Computed values

Compound, Space group, System, Theory, Remark, Formation energy [eV per atom]
TaNbN2, Imm2, -, SCAN, doubtful: it includes the strain energy of another functional's geometry, -1.3
GaScY2N4, "P4mm, tetragonal", -, DFT-PBEsol, -, -1.4
CsKWF6, P4/nmm, -, PET-MAD-S 1.6 (machine-learned potential), -, -2.8
TaLi5S5, "C2/m, monoclinic", -, LAK, -, -1.4
AlY3N4, "Cmmm, orthorhombic", ordered Immm structure with 42% unlike-atom pairs, PET-MAD-S 1.6 (machine-learned potential), -, -1.6
GeBi2Se2Te2, I-4m2, -, PET-OMat-S (machine-learned potential), -, -0.1
AlBi3O6, "R3, rhombohedral", -, MACE-MPA-0 (machine-learned potential), -, -1.7
AlCuNiTi, "P4mm, tetragonal", -, DFT-PBE, -, -0.4
Ti2Ta3C5, C2/m, -, PET-MAD-S 1.6 (machine-learned potential), -, -0.9
Sn3GeSi8, "Cm, monoclinic", -, PET-OMAD-S (machine-learned potential), -, 0.1
Sn4SSe5Te2, P3m1, -, PET-OMat-S (machine-learned potential), doubtful: it includes the strain energy of another functional's geometry, -0.2
Ba2ZrTiO6, Fm-3m, -, DFT (LDA), doubtful: it includes the strain energy of another functional's geometry, -3.6
BiSbTe3, -, atomically thin sheet, DFT (LDA), -, -0.1
Ta2LiKO6, "R3, rhombohedral", -, RPBE, doubtful: it includes the strain energy of another functional's geometry, -2.4
ZrSc2SiO7, "Cm, monoclinic", -, DFT-PBE, -, -3.3
B2NP, "P-6m2, hexagonal", -, PET-OMat-S (machine-learned potential), doubtful: it includes the strain energy of another functional's geometry, 0.1
RbP2BiSe6, "P21, monoclinic", -, PET-OMat-S (machine-learned potential), -, -0.4
PbGe7, P3m1, -, DFT (LDA), -, 0.1
PbInCo3S2, "R-3m, rhombohedral", -, DFT-PBE, doubtful: it includes the strain energy of another functional's geometry, -0.2
Zn2GeSiN4, "Pc, monoclinic", -, DFT-PBE, doubtful, -0.5
Al2GaSb2As, "P3m1, trigonal", -, SevenNet-l3i5 (machine-learned potential), -, -0.2
Cd2SnF6, "Cmmm, orthorhombic", -, PET-MAD-S 1.6 (machine-learned potential), -, -2.4
Pt3FeZr2, "R-3m, rhombohedral", -, MACE-MPA-0 (machine-learned potential), -, -0.7
Au2PdIn, P3m1, -, SevenNet-l3i5 (machine-learned potential), -, -0.1